Compound	Symmetry	System	Functional	Computed band gap [eV]
rhombohedral Ge4Te3Se	R3m	-	GGA-PBEsol	0.00
rhombohedral V2S3	R-3c	at 2 GPa	HISS	0.00
orthorhombic IrAsTe	Pmn21	-1% (100) biaxial strain	r²SCAN	0.31
tetragonal Ag3CuAl4	P4/mmm	-	optB86b-vdW+SOC	0.00